Calculated properties

- dimerized Ge(100) (2×1) fully covered by SH/H pairs, one per dimer, with the SH groups in line along one side of the row, O atom (in ClMoO2; bonded to Mo; one of 2 alike) of the adsorbed product of the step S-H* + MoO2Cl2 → S-MoO2Cl* + HCl, coverage 0.78 × 10¹⁴ cm⁻²: r²SCAN+rVV10 (remark: the product may have lower forms) length of the O–Mo bond 1.71 Å, Δz above the uppermost heavy atom of the adsorbate-free surface -1.3 Å
- V-doped 4H-SiC (P6₃mc, 1.56% of Si sites substituted, 7.6×10²⁰ cm⁻³), periodically repeated neutral dopants, k site coordinated by 4 C, r2SCAN lattice constants of the pristine host, site symmetry m, no SOC: TASK on r²SCAN geometries (remark: not checked against measurements; another form is close in energy, and other methods may prefer it) proportion of the CBM wavefunction residing on V 15 %, conduction band edge spin splitting (minority minus majority) -0.059 eV